According to hybrid DFT (HSE06), a near-interface V_As plus H for Al2O3 on As-terminated In0.5Ga0.5As(001) (1.1 Å into the In0.5Ga0.5As from interface 1, the upper As-terminated (001) face of In0.5Ga0.5As against Al2O3) (remark: one site in one model; not checked against measurements) has an E_b (>0 bound) vs. interstitial H at 9.1 Å in In0.5Ga0.5As, E_F = E_VBM(In0.5Ga0.5As) of 1.11 eV, an E_b (positive = bound) vs. H_i at 9.1 Å depth in In0.5Ga0.5As, E_F = (E_V + E_C)/2 of In0.5Ga0.5As of 1.45 eV and a hydrogen binding energy (> 0 if bound) relative to the interstitial 9.1 Å within In0.5Ga0.5As, E_F at the CBM of In0.5Ga0.5As of 1.45 eV. At the hybrid DFT (HSE06) level, Si on Ga's site next to interstitial H in zinc-blende GaAs in F-43m (charge +1, spin 1/2, about C3v symmetry, nucleus: As with 4 Ga at 2.43 to 2.46 Å, 3.66 Å from the atom with the most spin, mean of 3 alike) (remark: this charge is never the stable one; the isotropic part lacks core polarization; in a test radical the isotropic part was over 25% off the all-electron value) shows a ⁷⁵As isotropic hfcc of 44.0 MHz and an axial hyperfine interaction parameter b for ⁷⁵As (where A∥ = a + 2b) of 6.40 MHz. According to DFT (PBEsol), an ordered alloy with In substituting for 1 of 16 Ge atoms in Ge in Fd-3m (neutral Ge15In cell of symmetry F-43m, in tension along [111], other stresses relaxed) has a true tensile stress at 15% strain of 11.7 GPa, a true tensile stress at 17.5% strain of 11.8 GPa and a true tensile stress at 20% strain of 11.5 GPa. At the DFT (r2SCAN) level, an O atom (bonded to 3 Ga; 3.39 Å from the defect) at interstitial H (charge -1; as a hydroxyl; nearest metals Ga at 2.4 Å, Zn at 2.4 Å, Ga at 2.5 Å, Ga at 2.5 Å and In at 2.8 Å) in amorphous multicomponent oxide with In, Ga and Zn cations in a mole ratio of 1:4:1 (remark: such values missed their lab check; a learned potential made the glass; metals trap two of the electrons, and in HSE06 such forms are almost never as stable as charge +1) shows a ¹⁷O C_Q of 5.05 MHz and a η (EFG) of 0.25. According to rev-vdW-DF2, RhCl(CO)2* → RhCl(CO)* + CO* on Cl-precovered (5.9 nm⁻²) Al/Rh-terminated RhAl(110) (1.01 nm² cell) has a Rh-C separation at the saddle point for the dissociating bond of 3.23 Å, a magnitude of the TS imaginary frequency with the slab atoms held fixed of 20 cm⁻¹, a net Bader charge on the adsorbate in the activated complex of -1.08 e and a ZPE correction to the forward barrier of 0.01 eV. According to hybrid DFT (HSE06), the Sn-Y pair (Sn_{Hf}–Y_{Hf}) in monoclinic HfO2 (in its lowest form at each charge) (remark: the supercell may bias an open shell's anisotropy; not checked against measurements) has a strain derivative of the formation energy in charge state 0 under tensile biaxial strain in the (001) plane of -90 meV/% and a dE_f/dε (uniaxial stress ∥ [100], tensile ε > 0, q = 0) of -25 meV/%. According to DFT (PBEsol), the band of the umbrella of SnH3 bonded to Si (one mode per cell) at the reacting site after the step SnH4(g) → SnH3* + H* (at two bonded surface atoms (bare Si and bare Si)) on Si(110) slab with H atoms on the remaining surface sites (1.3 nm² cell) (remark: the product may have lower forms) has a harmonic vibrational wavenumber ν̃ of 628 cm⁻¹. At the DFT (r2SCAN) level, interstitial S in Ni3Si in Pm-3m (most stable site, S next to 6 Ni and 2 Si) shows a QTAIM atomic charge q(S) of -1.02 e and a S Bader volume of 12.7 Å³.